We ran PBEsol on rescaled r²SCAN geometries on cleavage through a sheet of Ni on Au sites in the (111) plane of Au (space group Fm-3m) (3.39 Ni per nm² or 1 per 4 primitive cells of the plane, neutral cell, cut between atomic planes 2.38 Å apart) (remark: not checked against measurements; may be of another magnetic state) and found that its rigid ΔW_sep per Ni atom (doped minus pure crystal) is 0.62 eV, its rigid-block cohesive strength estimated at the separation of maximum traction in r2SCAN is 18.7 GPa and its relative change in maximum cleavage stress with respect to the pristine crystal, estimated at the separation where the r²SCAN traction peaks is 21.3 %. We ran r²SCAN with semicore states on an O atom (bonded to 3 In and 2 Zn at 2.06 to 2.31 Å) in amorphous In-Zn oxide (In:Zn = 1:1) (defect-free, quenched sample 6) (remark: such values missed their lab check; a learned potential made the glass) and found that its C_Q (e²qQ/h) of ¹⁷O is -0.57 MHz.